DFT results

## orthorhombic AgHgTe2Tl (No. 62)
r2SCAN+rVV10 results
net magnetic moment μ: 0.00 μ_B/atom

## hexagonal Br3CrRb (No. 194)
GGA-PBE results
net magnetic moment μ: 0.00 μ_B/atom

## orthorhombic C2TiW (No. 62)
r²SCAN results
net magnetic moment μ: 0.00 μ_B/atom

## trigonal Gd2CHF (No. 156)
r²SCAN results
net magnetic moment μ: 0.00 μ_B/atom

## elpasolite F6NaRb2Sc
r2SCAN0 results
net magnetic moment μ: 0.00 μ_B/atom

## triclinic CuGdI5Li (No. 2)
r²SCAN results
remark: the magnetic order is undecided
net magnetic moment μ: 0.88 μ_B/atom

## monoclinic HfTiO4 (hafnium titanate) (No. 13)
r²SCAN results
net magnetic moment μ: 0.00 μ_B/atom

## C15 CaPd2 (No. 227)
GGA-PBE results
net magnetic moment μ: 0.00 μ_B/atom